Computed values

| formula | space group | case | theory | result |
|---|---|---|---|---|
| CuZn | Pm-3m | in shear on (112) along [-1-11], other stresses relaxed | r2SCAN meta-GGA | Cu–Cu distance for the most elongated Cu–Cu neighbor pair under 6.1% shear strain 3.041 Å; Cu–Cu distance for the most elongated Cu–Cu neighbor pair under 6.6% shear strain 3.051 Å; Cu–Cu distance for the most elongated Cu–Cu neighbor pair under 7% shear strain 3.060 Å; Cu–Cu distance for the most elongated Cu–Cu neighbor pair under 10.5% shear strain 3.134 Å |
| Cu | Fm-3m | ordered alloy with W on 1 of 16 Cu sites, neutral Cu15W cell of symmetry Im-3m, in tension along [110], other stresses relaxed | r2SCAN meta-GGA | length of the most stretched Cu–Cu bond at 7.5% tensile strain 2.773 Å; length of the most stretched Cu–Cu bond at 8.1% tensile strain 2.793 Å; length of the most stretched Cu–Cu bond at 8.8% tensile strain 2.813 Å; length of the most stretched Cu–Cu bond at 10% tensile strain 2.851 Å |